{"formula": "Cu at the bcc Mo Σ19 (116)[1-10] symmetric tilt boundary", "case": "most favorable segregation site, 1 solute per 0.61 nm²", "xc": "r²SCAN", "closest Cu-Mo separation at the solute atom [Å]": 2.53, "net Bader charge of the Cu solute [e]": -0.66, "V_Voronoi of the Cu solute [Å3]": 14.0}
{"formula": "Cu segregant at the N-terminated Mo(110)/TiN(111) coincidence interface", "case": "lowest-energy site, one solute atom per 0.98 nm², 14:13 surface unit cell match, twist angle 0.8°, TiN strain 0.2% and -2.7%", "xc": "r²SCAN", "remark": "an idealized interface, with no sites tried inside the TiN", "closest Cu-Mo separation at the solute atom [Å]": 2.67, "net Bader charge of the Cu solute [e]": -0.40, "V_Voronoi of the Cu solute [Å3]": 16.0}